At the HSEsol level, tetragonal ordered Zr0.5Hf0.5O2 in P4/mmm shows a calculated E_gap of 4.97 eV.